{"compound": "InMnF3", "space_group": "Ama2", "system": "(100) surface, 6.1 Å film", "method": "r2SCAN+rVV10", "remark": "not the ground state", "EA [eV]": 2.71}
{"compound": "Ti2AgAl3", "space_group": "R-3m", "system": "Hg_Al defect, sublattice concentration 1/12", "method": "r2SCAN+D3(BJ)", "density of states within about 0.4 eV of the Fermi energy [states/eV per atom]": 0.510, "spin polarisation in the vicinity of the Fermi level [%]": -28.77, "net spin magnetic moment per cell [Bohr magnetons]": 8.198, "largest local magnetic moment (spin contribution) [Bohr magnetons]": 0.919}
{"compound": "Pd2ZnIn2", "space_group": "P4/mbm", "method": "PET-OMAD-S (machine-learned potential)", "remark": "doubtful: it relaxed to a cell whose proportions differ from the given one's by over 8%", "C11 [GPa]": 111.8, "C12 [GPa]": 140.8, "C13 [GPa]": 88.92, "C33 [GPa]": 150.1, "C44 [GPa]": 45.38}
{"compound": "InSbSe", "space_group": "Pm", "system": "isolated sheet, 4-layer slab", "method": "r2SCAN+D3(BJ)", "remark": "doubtful", "EA [eV]": 3.61}